Computed values

DFT-r2SCAN predicts that nickel replacing copper in Al4 Cu1 La2 Rh3 [P-4m2, no. 115] (sublattice concentration 1/4) has a lattice constant a of 4.285 Å, a lattice constant c of 10.23 Å, a mean distance from the doped site to its 4 nearest neighbours of 2.417 Å and a change in volume per atom of -0.340 %.
DFT-r2SCAN predicts that cobalt replacing tantalum in rhombohedral Ba2BiTaO6 (sublattice concentration 1/4) has a lattice constant a of 6.019 Å, a lattice constant c of 14.65 Å, a mean distance from the doped site to its 6 nearest neighbours of 1.990 Å and a change in volume per atom of -2.905 %.
DFT-r2SCAN predicts that Se substituting for N (site 1 of 4) in Hf3N2O3 [Cm] (1 in 8) has a lattice constant a of 10.48 Å, a lattice constant b of 4.039 Å, a lattice constant c of 10.47 Å and a change in volume per atom of 0.619 %.
DFT-r2SCAN predicts that Cd2 S1 Se2 Zn1 [P3m1, no. 156] has a lattice constant a of 4.149 Å and a lattice constant c of 20.62 Å.
DFT-HSE06 gives Al5 As1 P2 Sb2 [R3m, no. 160] a lattice constant a of 4.089 Å, a lattice constant c of 50.32 Å, a density of 3.522 g/cm³, a mean distance to the nearest neighbour of 2.461 Å and a shortest distance between two atoms of 2.370 Å.
DFT-r2SCAN gives Fr1 K2 Nb1 O4 [I-42m, no. 121] a lattice constant a of 6.534 Å and a lattice constant c of 8.232 Å.
DFT-r2SCAN gives arsenic replacing silicon (site 2 of 2) in Ge1 Ni2 Pt4 Si2 [Pm, no. 6] (sublattice concentration 1/8) a lattice constant a of 6.329 Å, a lattice constant b of 3.574 Å, a lattice constant c of 6.388 Å, a mean distance from the doped site to its 9 nearest neighbours of 2.531 Å and a change in volume per atom of 1.070 %.
DFT-r2SCAN predicts that B1 Ca1 Ni3 Pd1 [P6/mmm, no. 191] has a lattice constant a of 5.069 Å and a lattice constant c of 7.041 Å.
DFT-r2SCAN gives lithium replacing palladium (next to 4 La and 8 Pd) in Bi1 La1 Pd6 [P4/mmm, no. 123] (sublattice concentration 1/24) a lattice constant a of 4.189 Å, a lattice constant c of 8.157 Å, a mean distance from the doped site to its 12 nearest neighbours of 2.955 Å and a change in volume per atom of 0.057 %.
DFT-r2SCAN gives As1 Bi1 Te4 Tl2 [P2/m, no. 10] a lattice constant a of 7.679 Å, a lattice constant b of 4.414 Å and a lattice constant c of 8.296 Å.
r2SCAN+D3(BJ) gives 1T-TiS2 [P-3m1, no. 164] a lattice constant a of 3.403 Å, a lattice constant c of 5.684 Å, a density of 3.261 g/cm³, a mean distance to the nearest neighbour of 2.416 Å and a mean spacing of the layers of 5.684 Å. Measurements on it find a = 3.412, c = 5.695 Å and a density of 3.22 g/cm³ (hexagonal).
DFT-PBEsol predicts that magnesium replacing bismuth (4-fold site) in Bi2 La1 Pd1 [C2/m, no. 12] (sublattice concentration 1/16) has a lattice constant a of 6.639 Å, a lattice constant b of 6.640 Å, a lattice constant c of 10.02 Å, a mean distance from the doped site to its 4 nearest neighbours of 2.724 Å and a change in volume per atom of -0.941 %.
DFT-HSE06 predicts that Al2 Ga3 N4 P1 [Cm, no. 8] has a lattice constant a of 10.86 Å, a lattice constant b of 3.283 Å and a lattice constant c of 8.045 Å.
DFT-r2SCAN predicts that titanium replacing chromium (site 2 of 2) in Ca1 Cr2 Se4 [P2/m, no. 10] (sublattice concentration 1/8) has a lattice constant a of 6.381 Å, a lattice constant b of 3.804 Å, a lattice constant c of 6.985 Å, a mean distance from the doped site to its 6 nearest neighbours of 2.604 Å and a change in volume per atom of 0.780 %.
DFT-PBEsol gives tin replacing gallium (site 2 of 2) in Ag1 Au1 Ga2 Se4 [I-4, no. 82] (25% Sn substitution) a lattice constant a of 5.919 Å, a lattice constant c of 11.55 Å, a mean distance from the doped site to its 4 nearest neighbours of 2.694 Å and a change in volume per atom of 4.457 %.
DFT-r2SCAN gives Sb1 Ta1 Ti1 [I4/mmm, no. 139] a lattice constant a of 4.034 Å, a lattice constant c of 14.33 Å, a density of 9.982 g/cm³, a mean distance to the nearest neighbour of 2.813 Å and a shortest distance between two atoms of 2.793 Å.
r2SCAN+rVV10 predicts that cobalt replacing iridium in Br3 Ir1 Te6 [R-3c, no. 167] (sublattice concentration 1/4) has a lattice constant a of 14.78 Å, a lattice constant c of 9.809 Å, a mean distance from the doped site to its 6 nearest neighbours of 2.613 Å and a change in volume per atom of -0.608 %.
DFT-r2SCAN predicts that mercury replacing cadmium (site 2 of 2) in ordered Cd0.4Zn0.6S [Cm, no. 8] (sublattice concentration 1/6) has a lattice constant a of 13.12 Å, a lattice constant b of 3.921 Å, a lattice constant c of 9.681 Å, a mean distance from the doped site to its 4 nearest neighbours of 2.550 Å and a change in volume per atom of 0.135 %.
rVV10 predicts that Ge substituting for Se (site 4 of 4) in NbSe2 [P-6m2] (1 in 24) has a lattice constant a of 3.492 Å, a lattice constant c of 25.44 Å, a mean distance from the doped site to its 3 nearest neighbours of 3.029 Å and a change in volume per atom of -1.046 %.
DFT-r2SCAN gives germanium replacing phosphorus (next to 1 Ga and 3 In) in Ga2 In1 P3 [Pmn2_1, no. 31] (sublattice concentration 1/12) a lattice constant a of 3.918 Å, a lattice constant b of 12.03 Å, a lattice constant c of 5.638 Å, a mean distance from the doped site to its 4 nearest neighbours of 2.537 Å and a change in volume per atom of 0.799 %.
DFT-PBEsol predicts that Fe4 Mn1 Ni4 Pd1 [P4mm, no. 99] has a lattice constant a of 2.543 Å and a lattice constant c of 17.65 Å.
DFT-r2SCAN predicts that Hf1 Ni6 Si6 [P6/mmm, no. 191] has a lattice constant a of 4.900 Å, a lattice constant c of 7.513 Å, a density of 7.431 g/cm³, a mean distance to the nearest neighbour of 2.367 Å and a shortest distance between two atoms of 2.343 Å.
DFT-HSE06 predicts that CsHg2GaSe4 [I222] has a lattice constant a of 6.689 Å, a lattice constant b of 8.587 Å, a lattice constant c of 9.531 Å, a density of 5.579 g/cm³, a mean distance to the nearest neighbour of 2.609 Å and a shortest distance between two atoms of 2.433 Å.
DFT-r2SCAN gives Ge1 O4 Ti1 [I4_1md, no. 109] a lattice constant a of 6.351 Å and a lattice constant c of 5.877 Å.
DFT-r2SCAN predicts that tungsten replacing vanadium in Bi4 O11 V2 [P-1, no. 2] (sublattice concentration 1/4) has a lattice constant a of 5.674 Å, a lattice constant b of 5.640 Å, a lattice constant c of 8.317 Å, a mean distance from the doped site to its 4 nearest neighbours of 1.793 Å and a change in volume per atom of 1.305 %.
DFT-PBEsol gives a (101) thin film of Al4 Ge1 Pt1 (slab thickness of about 14 Å, surface indexed in the ordered cell) a lattice constant a of 4.275 Å, a lattice constant b of 7.227 Å, a mean distance to the nearest neighbour of 2.515 Å and a height between the outermost atoms of 11.79 Å.
DFT-HSE06 predicts that O6 Sc1 Sr2 Ta1 [C2/m, no. 12] has a lattice constant a of 9.841 Å, a lattice constant b of 5.696 Å and a lattice constant c of 5.719 Å.
DFT-r2SCAN gives GaAl2P3 [P63mc] a lattice constant a of 3.856 Å and a lattice constant c of 19.04 Å.
DFT-r2SCAN predicts that C8 Si5 W3 [Pm, no. 6] has a lattice constant a of 5.610 Å, a lattice constant b of 3.080 Å and a lattice constant c of 10.52 Å.
DFT-PBEsol predicts that Cr1 S4 V2 [P-1, no. 2] has a lattice constant a of 3.167 Å, a lattice constant b of 5.763 Å and a lattice constant c of 6.290 Å.
DFT-PBEsol predicts that Co1 Cu1 La1 P2 [I-4m2, no. 119] has a lattice constant a of 3.906 Å, a lattice constant c of 10.12 Å, a density of 6.950 g/cm³, a mean distance to the nearest neighbour of 2.437 Å and a shortest distance between two atoms of 2.276 Å.
DFT-PBEsol predicts that silicon replacing gallium (14-fold site) in Fe1 Ga2 Mg1 Ru4 [P4/mmm, no. 123] (sublattice concentration 1/8) (remark: not the ground state) has a lattice constant a of 4.199 Å, a lattice constant c of 6.014 Å, a mean distance from the doped site to its 14 nearest neighbours of 2.755 Å and a change in volume per atom of -0.678 %.